Simulation summary

AlSrSi2 (P-3m1)
functional: SevenNet-l3i5 (machine-learned potential)
enthalpy of formation: -0.3 eV/atom

ZnAuSr (Imma)
functional: optB86b-vdW
enthalpy of formation: -0.5 eV/atom

Cd2SrO3 (Immm)
functional: r2SCAN+D4
enthalpy of formation: -1.8 eV/atom

Ba4RhAsBr2 (P2/m)
functional: PET-MAD-S 1.6 (machine-learned potential)
enthalpy of formation: -1.6 eV/atom

Na2Ga2SeTe3 (C2)
functional: PBEsol
enthalpy of formation: -0.6 eV/atom

AlCdAsSe (R3m)
functional: LDA
enthalpy of formation: -0.5 eV/atom

Ta2AlScO8 (Imm2)
functional: MS1
enthalpy of formation: -3.1 eV/atom

V3Zn4 (P6/mmm)
functional: r2SCAN
enthalpy of formation: 0.2 eV/atom

Cd2Ca3P4 (C2/m)
functional: MS-PBEl
remark: doubtful: it includes the strain energy of another functional's geometry
enthalpy of formation: -0.8 eV/atom

ZnCuRu2 (P4mm)
functional: PET-MAD-S 1.6 (machine-learned potential)
enthalpy of formation: 0.0 eV/atom

VNb2Ta2N5 (P3m1)
functional: WC
remark: doubtful: it includes the strain energy of another functional's geometry
enthalpy of formation: -1.3 eV/atom

HfSnS4 (Cmmm)
functional: MACE-MPA-0 (machine-learned potential)
enthalpy of formation: -0.8 eV/atom

RhCaN (P42/mmc)
functional: PET-OMAD-S (machine-learned potential)
enthalpy of formation: -0.6 eV/atom

CaSr2 (I4/mmm)
functional: rSCAN
enthalpy of formation: 0.0 eV/atom

PtSr2O4 (Cmmm)
functional: r2SCAN
enthalpy of formation: -2.1 eV/atom

CaCs2Cl2I2 (I4/mmm)
functional: r2SCAN
enthalpy of formation: -2.3 eV/atom

TiWC2 (P31m)
functional: PBEsol
enthalpy of formation: 0.0 eV/atom

MgCdSe2 (I-42d)
functional: MACE-MPA-0 (machine-learned potential)
enthalpy of formation: -0.9 eV/atom

BaCO3 (Ama2)
functional: LDA
remark: doubtful: it includes the strain energy of another functional's geometry
enthalpy of formation: -2.4 eV/atom
experiment: BaCO3 (witherite, Pnma): formation enthalpy -1216.3 kJ/mol (298 K)

B5N3Sb2 (Imm2)
functional: LDA
enthalpy of formation: -0.2 eV/atom

ordered Sn2Se0.5S2.5 (Pm)
functional: optPBE-vdW
enthalpy of formation: -0.5 eV/atom

Al3Pd2Y (P6/mmm)
functional: r2SCAN
enthalpy of formation: -0.9 eV/atom

SrNiCuGa (R3m)
functional: r2SCAN
enthalpy of formation: -0.3 eV/atom

Ti3WRu4 (Pmmm)
functional: PBEsol
enthalpy of formation: -0.5 eV/atom

RhKTe2 (P-3m1)
functional: OFR2
enthalpy of formation: -0.7 eV/atom

TaZnF6 (P312)
functional: r2SCAN
remark: doubtful: a missing or small moment may come from starting with too little spin, or none
enthalpy of formation: -2.9 eV/atom

In2SiS (I-42d)
functional: PET-MAD-S 1.6 (machine-learned potential)
enthalpy of formation: -0.2 eV/atom

TlAu2Sb (Pm)
functional: HSE06
remark: doubtful: it includes the strain energy of another functional's geometry
enthalpy of formation: 0.0 eV/atom

Al5PtRh4 (P4/mmm)
functional: HSE06
remark: doubtful: it includes the strain energy of another functional's geometry
enthalpy of formation: -1.3 eV/atom

AuAs (I4/mmm)
functional: PBEsol
enthalpy of formation: 0.1 eV/atom

Bi4Se2S (R-3m)
functional: HSE06+D3(BJ)
enthalpy of formation: -0.3 eV/atom

LiGeSb (P63mc)
functional: r2SCAN+SOC
enthalpy of formation: -0.2 eV/atom